Computed values

| Crystal | System | Theory | Remark | Result |
|---|---|---|---|---|
| sapphire (aluminum oxide) | Co dopant on an Al site (Co_Al), most stable geometry for each charge state | HSE06 | the supercell may bias an open shell's anisotropy; not checked against measurements | formation enthalpy change ΔH_f of the defect (q = -1, E_F = E_VBM) at -1.5% hydrostatic volumetric strain 140 meV; formation enthalpy change ΔH_f of the defect (q = -1, E_F = E_VBM) at +1.5% hydrostatic volumetric strain -138 meV; formation enthalpy change of the defect in charge state -1 with -2% equibiaxial strain in the (001) plane, Fermi energy at the valence-band edge 256 meV; formation enthalpy change of the defect in charge state -1 with +2% equibiaxial strain in the (001) plane, Fermi energy at the valence-band edge -480 meV; formation energy change ΔE_form at the VBM for defect charge -1 (uniaxial stress ∥ [100], -1% strain) 43 meV; formation energy change ΔE_form at the VBM for defect charge -1 (uniaxial stress ∥ [100], +1% strain) -86 meV |
| CH3-functionalized α-cristobalite SiO2(101) with 4.9 Si–CH3 sites/nm² | surface C atom (bonded to 3 H, and to O of the adsorbate; 0.9 Å above the adsorbate-free surface's top heavy atom) beside reacted O2 (turned into CH3O2 (with CH3 from the slab, on Si)), surface coverage 0.61 nm⁻² | HSE06 ΔSCF on r2SCAN+rVV10 geometries | its lab check passed, but had no case like this; other products may be lower | C 1s BE (vs. E_vac of the adsorbate-free surface, one-point calibration to experiment) 291.55 eV |